| Compound | Symmetry | Case | Theory | Remark | Surface energy [J m-2] |
|---|---|---|---|---|---|
| MnP-type NiSi | Pnma | (110) surface, 8.4 Å film | vdW-DF2 | doubtful: it includes the strain energy of another functional's geometry | 1.7 |
| ZrTiGe2Si2 | C2 | (100) facet, film thickness 6.6 Å | PBEsol | - | 1.7 |